Calculated properties

compound	symmetry	theory	result
La3CuAl2O9	P-3m1	r²SCAN	shear modulus 129 GPa; Young's modulus 319 GPa; Poisson ratio 0.24; density 6.78 g/cm³; hydrostatic bulk modulus 203 GPa; universal anisotropy index 0.04
AgGaSn	Imm2	r²SCAN	states at the Fermi level 0.27 per eV per atom